Calculated properties

crystal & case & functional & remark & core-level C 1s binding-energy shift (relative to C bonded to 2 H and 2 C in gaseous BuNH2, 1.52 and 1.52 Å from its heavy neighbours) [eV] \\
\hline
amorphous SiO2 with 4.1 OH per nm² & C atom (in a molecule with no bond to the surface; bonded to 2 H and 2 C; one of 2 alike) of intact adsorbed BuNH2, coverage 0.69 per nm² & PBEsol ΔSCF on r²SCAN+rVV10 geometries & not checked against measurements; one small patch, and a learned potential made the glass; the surface is metastable, as it has a lower form & -0.77 \\